Computed values

According to HSE06 on HSE06+D3(BJ) geometries, a Mo atom (bonded to 5 S at 2.36 to 2.38 Å; 2.3 Å from the defect's centre; 3.0 Å into the monolayer MoS2 from the other interface) at an S vacancy (charge -1; spin moment 1 μB; 1.6 Å into the monolayer MoS2 from the interface) in a stack of amorphous Al2O3 film on a monolayer of MoS2 (remark: one small model of the interface) has a ground-state intrinsic atomic orbital (IAO) charge on the molybdenum atom of 0.36 e.